## vapor-phase ligand metathesis of MoO2Br2 with AlH(CH3)2 giving MoH(O)2Br and Al(CH3)2Br
ωB97X-D3(BJ) results
reaction entropy change ΔS at 298 K and a pressure of 1 bar: 9.5 J/(mol K)
change in zero-point energy on reaction: 3.1 kJ mol⁻¹

## Co(tmeda)Cl2 adsorbed on Co(0001), tmeda: tetramethylethylenediamine
detailed balance with unit sticking on optB88-vdW//rev-vdW-DF2 results
remark: the same calculation in rev-vdW-DF2 missed its lab check on binding energies; a bond is so stretched that an adsorbate may be little more than its pieces; some starts fell apart, so it may be short-lived
desorption rate constant at 200 °C, log10(k/s⁻¹): -13.1
desorption rate constant at 300 °C, log10(k/s⁻¹): -7.5
desorption rate constant at 400 °C, log10(k/s⁻¹): -3.6

## O(2×1)/Mo(110) with threefold-hollow adsorption at θ_O = 0.5, O atom (in C2H5O; bonded to C, and to 3 Mo of the surface) of reacted Si(OEt)4 (split into C6H15O3Si (on Mo and O) and C2H5O (on Mo)), coverage 0.89 per nm²
PBEsol ΔSCF on r2SCAN+rVV10 geometries results
remark: not checked against measurements; other products may be lower
core-level O 1s binding-energy shift (relative to O bonded to C and Si in gaseous Si(OEt)4, after adding the adsorbate-free surface's work function): -0.37 eV

## zinc-blende BAs, Fe incorporated on the B sublattice, charge +1, no free-carrier scattering, 1e20 defects/cm³
HSE06 (partly with r2SCAN force constants) + T-matrix and Boltzmann transport results
remark: the same calculation in r2SCAN missed its lab check on dopants that give free carriers; from a small supercell, whose images affect the defect strongly
lattice thermal conductivity (T = 300 K, boundary mean free path Λb = 20 nm): 18.9 W/m-K
lattice thermal conductivity (T = 300 K, boundary mean free path Λb = 100 nm): 50.5 W/m-K
lattice thermal conductivity (T = 300 K, boundary mean free path Λb = 1000 nm): 100 W/m-K

## phosphorus–barium neutral-atom pair in isolation, lowest electronic state found, relative to the separate atoms
scalar-relativistic LDA results
remark: not checked against measurements
interaction energy ΔE_int at 1.2 Å: 73.38 eV
interaction energy ΔE_int at 1.3 Å: 48.89 eV
interaction energy ΔE_int at 1.4 Å: 31.75 eV
interaction energy ΔE_int at 1.5 Å: 20.21 eV
interaction energy ΔE_int at 1.6 Å: 12.53 eV
interaction energy ΔE_int at 1.8 Å: 3.885 eV

## dissociation of an isolated TeHF molecule into TeF and H⁻ upon capture of a free electron
B2GP-PLYP-D3(BJ)//ωB97X-D3(BJ) results
remark: not checked against measurements
thermochemical threshold Eth(0 K): 2.02 eV

## α-quartz SiO2, F–vacancy defect pair (F_{O}–V_{Si}), charge 0, spin 1/2, about C1 symmetry, nucleus: Si with 4 O at 1.61 to 1.62 Å, 3.29 Å from the atom with the most spin
r2SCAN on HSE06 geometries results
remark: the isotropic part lacks core polarization
Fermi-contact hyperfine coupling a for silicon-29: 1.07 MHz
A_dip(²⁹Si) (A∥ = A_iso + 2A_dip): -0.65 MHz

## gaseous Ni(PF3)4⁻, doublet, anion of: tetrakis(trifluorophosphine)nickel
ωB97X-D3(BJ) results
zero point energy (ZPE): 1.082 eV

## Langmuir–Hinshelwood step RhCl3(a) + Al(a) → RhCl2(a) + AlCl(a) on the Al/Rh-terminated (110) face of RhAl
r2SCAN+rVV10//rev-vdW-DF2 results
remark: the same calculation in rev-vdW-DF2 missed its lab check; a lower minimum lies just before the saddle; no saddle was found on the path; the top lies below the separated reactants or products
proposed-path barrier height with the reactants adsorbed far apart as the zero of energy: -0.41 eV

## Si36N22C28H54 model of a-SiCN:H at 39 at% H, reaction Si-N + H2S → Si-SH + H-N of one molecule with one Si-N bond, at one 1.77 Å bond picked for a low transition state, with the attacked Si bonded to 2 N and 2 C, and the leaving N to 1 H and 2 Si at angles of 116° and 118° to the bond
r2SCAN+rVV10 results
remark: not checked against measurements; the glass is a bond-switching model
energy of the pre-reaction complex relative to the gas-phase molecule and the bare glass: -0.43 eV

## SiBr4 adsorbed on hydroxylated monoclinic ZrO2(-111), with 4.5 bridging OH per nm², coverage 0.75 per nm², intact
r2SCAN+rVV10 results
remark: partly dissociated, with a bond stretched by over 18%; a bond of the surface opens
length of the shortest adsorbate-to-surface Br-Zr bond: 2.85 angstrom
length of the shortest adsorbate-to-surface Si-O bond: 1.73 angstrom
shortest donor-H-to-acceptor distance in O-H···Br hydrogen bonds from the surface: 2.14 angstrom
largest Δr(Br–Si) upon adsorption: 0.454 angstrom

## tetragonal (P42/nmc) Hf0.5Zr0.5O2 with In on 12.5% of the cation sites and Ta on 12.5% of the cation sites, stress-free, one quasi-random Hf12Zr12In4Ta4O64 cell
PBEsol results
remark: the same calculation in r2SCAN+rVV10 missed its lab check; the tetragonal cell is distorted, and is tetragonal only on average; linear only in small fields
average clamped static dielectric constant: 65.9
smallest principal static relative permittivity, strain-clamped: 20.2
intermediate principal value of the clamped static dielectric tensor: 67.0
largest principal static εr at constant strain: 110.6